{"compound": "bulk diffusion of Ni in fcc Rh", "method": "DFT (PBEsol)", "remark": "the same calculation in r2SCAN missed its lab check", "migration energy of the substitutional nickel–rhodium vacancy complex [eV]": 1.74}